Task: estimate the PBEsol result for In2Se3S2 in Cm.
Answer: wavenumber of the lowest-lying optical phonon at the Brillouin zone centre (negative if imaginary) 50.74 cm⁻¹, ε_∞ (isotropic average) 9.918 and direction-averaged n(0) 3.149

Q: What does Stillinger-Weber (force field) give for Hg6SSeTe4 in P3m1?
A: The wavenumber of the lowest-lying optical phonon at the Brillouin zone centre (negative if imaginary) is 19.26 cm⁻¹.

Q: What does SevenNet-0 (machine-learned potential) give for ScIrNiGe2 in I-4m2?
A: The wavenumber of the lowest-lying optical phonon at the Brillouin zone centre (negative if imaginary) is -31.45 cm⁻¹.

Task: estimate the SevenNet-0 (machine-learned potential) result for CsDyO2 in R-3m.
Answer: wavenumber of the lowest-lying optical phonon at the Brillouin zone centre (negative if imaginary) 48.28 cm⁻¹

Q: What does PET-MAD-S 1.6 (machine-learned potential) give for the hafnium vanadium carbide HfV2C2 in Immm?
A: The wavenumber of the lowest-lying optical phonon at the Brillouin zone centre (negative if imaginary) is 139.6 cm⁻¹.

Q: What does LDA give for HgSiSe in P3m1?
A: The wavenumber of the lowest-lying optical phonon at the Brillouin zone centre (negative if imaginary) is 92.48 cm⁻¹.

Task: estimate the SevenNet-l3i5 (machine-learned potential) result for intermetallic NbCo6Cu5 in Cmmm.
Answer: wavenumber of the lowest-lying optical phonon at the Brillouin zone centre (negative if imaginary) 99.14 cm⁻¹

Experiment gives unstrained SiO2 (amorphous) an electronic permittivity of 2.15 (high-frequency dielectric constant). Experiment gives unstrained SiO2 (quartz) a refractive index of 1.544 (at 589 nm, single tabulated index).
Task: estimate the PBEsol result for SiO2 in P2_1/c ((001)-plane biaxial strain: -3%).
Answer: wavenumber of the lowest-lying optical phonon at the Brillouin zone centre (negative if imaginary) 25.79 cm⁻¹, ε_∞ (isotropic average) 2.187 and direction-averaged n(0) 1.479

Q: What does PET-OMat-S (machine-learned potential) give for the silver lithium aluminum telluride AgLiAl2Te4 in I-4?
A: The wavenumber of the lowest-lying optical phonon at the Brillouin zone centre (negative if imaginary) is 38.66 cm⁻¹.

Task: estimate the PET-OMat-S (machine-learned potential) result for the barium lanthanum sulfide BaLa5S8 in I-4.
Answer: wavenumber of the lowest-lying optical phonon at the Brillouin zone centre (negative if imaginary) 63.49 cm⁻¹

Task: estimate the SevenNet-0 (machine-learned potential) result for the palladium nickel indium antimonide PdNiInSb in P4mm.
Answer: wavenumber of the lowest-lying optical phonon at the Brillouin zone centre (negative if imaginary) 23.59 cm⁻¹

Task: estimate the PBEsol result for the strontium zirconium lead oxide Sr2ZrPbO6 in C2/m.
Answer: wavenumber of the lowest-lying optical phonon at the Brillouin zone centre (negative if imaginary) 61.41 cm⁻¹

Q: What does HSE06 give for intermetallic SrPdAl3 in I4mm?
A: The wavenumber of the lowest-lying optical phonon at the Brillouin zone centre (negative if imaginary) is 105.3 cm⁻¹.

Q: What does PET-OMAD-S (machine-learned potential) give for intermetallic Hf2WPt in P4/mmm?
A: The wavenumber of the lowest-lying optical phonon at the Brillouin zone centre (negative if imaginary) is 93.58 cm⁻¹.

Task: estimate the MACE-MPA-0 (machine-learned potential) result for the bismuth gold fluoride BiAuF6 in Fm-3m.
Answer: wavenumber of the lowest-lying optical phonon at the Brillouin zone centre (negative if imaginary) 45.70 cm⁻¹

Task: estimate the PET-OMat-S (machine-learned potential) result for intermetallic IrCo4 in I4/m.
Answer: wavenumber of the lowest-lying optical phonon at the Brillouin zone centre (negative if imaginary) 148.8 cm⁻¹